[hybrid DFT (HSE06)] (010)-oriented Co₂P₂O₇ surface (#14), thickness t = 14.5 Å (remark: not the ground state): avg. NN distance r_NN = 1.613 Å, distance between the top and bottom atomic planes of the slab = 13.92 Å, minimum interatomic distance = 1.511 Å
[DFT (PBEsol)] La₂AsSb, (110) film, t_film ≈ 9 Å, surface ∥ parent {100}_cubic, outermost La → Lu: avg. NN distance r_NN = 2.951 Å, distance between the outermost atomic planes = 6.425 Å, substituent–host nearest-neighbor distance in the film = 2.751 Å
[DFT (r2SCAN)] (101)-oriented Ni₄Rh₅ surface (#139), thickness t = 9.9 Å: avg. NN distance r_NN = 2.510 Å, distance between the top and bottom atomic planes of the slab = 8.665 Å, minimum interatomic distance = 2.437 Å
[DFT (r2SCAN)] TaSnSe2 (P63/mmc), (11-20) surface, 8.5 Å film: avg. NN distance r_NN = 2.630 Å, distance between the top and bottom atomic planes of the slab = 7.325 Å, minimum interatomic distance = 2.443 Å
[DFT (r2SCAN)] (100)-oriented ZrLaSi surface (#129), thickness t = 10.6 Å: avg. NN distance r_NN = 2.908 Å, distance between the top and bottom atomic planes of the slab = 8.742 Å, minimum interatomic distance = 2.727 Å
[hybrid DFT (HSE06)] (010)-oriented NbAlCa₂O₆ surface (#14), thickness t = 10.8 Å: avg. NN distance r_NN = 1.954 Å, distance between the top and bottom atomic planes of the slab = 10.16 Å, minimum interatomic distance = 1.755 Å
[DFT (r2SCAN)] (100)-oriented GaRh₂CaSi surface (#107), thickness t = 8.2 Å: avg. NN distance r_NN = 2.498 Å, distance between the top and bottom atomic planes of the slab = 6.473 Å, minimum interatomic distance = 2.282 Å
[DFT (r2SCAN)] (110)-oriented AlMn₂Mo surface (#225), thickness t = 8.2 Å (remark: doubtful): avg. NN distance r_NN = 2.604 Å, distance between the top and bottom atomic planes of the slab = 6.603 Å, minimum interatomic distance = 2.541 Å
[hybrid DFT (HSE06)] (010)-oriented K₂CsBr₃ surface (#71), thickness t = 13.7 Å: avg. NN distance r_NN = 3.376 Å, distance between the top and bottom atomic planes of the slab = 10.84 Å, minimum interatomic distance = 3.324 Å
[hybrid DFT (HSE06)] (100)-oriented GaAgMg₂Se₄ surface (#121), thickness t = 11.9 Å: avg. NN distance r_NN = 2.443 Å, distance between the top and bottom atomic planes of the slab = 12.31 Å, minimum interatomic distance = 2.325 Å
[DFT (r2SCAN)] (001)-oriented HgKS surface (#12), thickness t = 14.2 Å: avg. NN distance r_NN = 2.840 Å, distance between the top and bottom atomic planes of the slab = 11.62 Å, minimum interatomic distance = 2.677 Å
[DFT (r2SCAN)] (110)-oriented In₅YLa₄ surface (#123), thickness t = 10.8 Å: avg. NN distance r_NN = 3.336 Å, distance between the top and bottom atomic planes of the slab = 8.652 Å, minimum interatomic distance = 3.216 Å
[DFT (r2SCAN)] (11-20)-oriented RhTi₂C surface (#166), thickness t = 4.4 Å: avg. NN distance r_NN = 2.183 Å, distance between the top and bottom atomic planes of the slab = 3.017 Å, minimum interatomic distance = 2.025 Å
[DFT (r2SCAN)] (11-20)-oriented Sc₂SeS surface (#194), thickness t = 5.5 Å: avg. NN distance r_NN = 2.498 Å, distance between the top and bottom atomic planes of the slab = 4.077 Å, minimum interatomic distance = 2.413 Å
[hybrid DFT (HSE06)] (001)-oriented SnLa₂BaO₆ surface (#14), thickness t = 8.7 Å: avg. NN distance r_NN = 2.164 Å, distance between the top and bottom atomic planes of the slab = 8.065 Å, minimum interatomic distance = 2.008 Å
[DFT (r2SCAN)] (11-20)-oriented SnAgNb₄C₂ surface (#187), thickness t = 4.8 Å: avg. NN distance r_NN = 2.268 Å, distance between the top and bottom atomic planes of the slab = 4.015 Å, minimum interatomic distance = 2.037 Å
[DFT (r2SCAN)] Ir2Ni (Pnma), (001) surface, 15.8 Å film: avg. NN distance r_NN = 2.560 Å, distance between the top and bottom atomic planes of the slab = 14.26 Å, minimum interatomic distance = 2.491 Å
[hybrid DFT (HSE06)] chalcopyrite GaAlAs2 (I-42d), (110) surface, 10.0 Å film: avg. NN distance r_NN = 2.441 Å, distance between the top and bottom atomic planes of the slab = 8.483 Å, minimum interatomic distance = 2.418 Å
[DFT (r2SCAN)] BaCaNi (P21/m), (010) surface, 4.2 Å film: avg. NN distance r_NN = 2.612 Å, distance between the top and bottom atomic planes of the slab = 2.474 Å, minimum interatomic distance = 2.240 Å
[DFT (PBEsol)] (010)-oriented PtBa₆As₂ surface (#12), thickness t = 9.2 Å: avg. NN distance r_NN = 3.023 Å, distance between the top and bottom atomic planes of the slab = 6.830 Å, minimum interatomic distance = 2.916 Å
[DFT (r2SCAN)] (100)-oriented In₂Pd₄Ca surface (#136), thickness t = 3.9 Å: avg. NN distance r_NN = 2.671 Å, distance between the top and bottom atomic planes of the slab = 4.122 Å, minimum interatomic distance = 2.547 Å
[DFT (PBEsol)] FeHgO (C2/m), (100) surface, 4.3 Å film: avg. NN distance r_NN = 2.157 Å, distance between the top and bottom atomic planes of the slab = 2.570 Å, minimum interatomic distance = 1.816 Å
[hybrid DFT (HSE06)] (010)-oriented Lu₂Si₂O₇ surface (#14), thickness t = 10.6 Å: avg. NN distance r_NN = 1.721 Å, distance between the top and bottom atomic planes of the slab = 9.666 Å, minimum interatomic distance = 1.608 Å
[hybrid DFT (HSE06)] (010)-oriented CuYO₃ surface (#57), thickness t = 18.2 Å: avg. NN distance r_NN = 1.902 Å, distance between the top and bottom atomic planes of the slab = 16.41 Å, minimum interatomic distance = 1.786 Å